DFT results

PBEsol predicts that hexagonal Pb2KPCl2 in P-6m2, No. 187 (at 4 GPa) has a lowest zone-center optical phonon frequency (negative if imaginary) of 52.35 1/cm.